DFT results

Q: What does WC give for CeAu2Cd (Fm-3m) (remark: doubtful)?
A: The average Fermi velocity is 2.254 10⁵ m/s.

Task: estimate the BEEF-vdW result for MnAlPb (I4mm, #107) (remark: doubtful: it relaxed to a cell whose proportions differ from the given one's by over 8%).
Answer: minimum optical phonon frequency ω<sub>min</sub> at the Γ point (imaginary modes negative) 56.82 cm-1

Q: What does HISS give for Sn<sub>2</sub>GeSi (C2, #5) (remark: doubtful)?
A: The computed smallest direct gap is 1.035 eV.

Q: What does DFT (PBEsol) give for Zr<sub>2</sub>Ni<sub>4</sub>ZnAl (P-3m1, #164)?
A: The electrical resistivity at 300 K is 23.1 micro-ohm cm.